First-principles data

compound & space group & system & functional & N(E) within ~0.2 eV of E$_{F}$ [states/eV per atom] & strain-induced change in total energy [meV per atom] & half-trace of the in-plane stress tensor (compression negative) [GPa] \\
\hline
Ga2 In4 Lu1 Y1 & Pmm2 & +3% (001) biaxial strain, out-of-plane dimension fixed & vdW-DF-C09 & 0.411 & 18.20 & 3.995 \\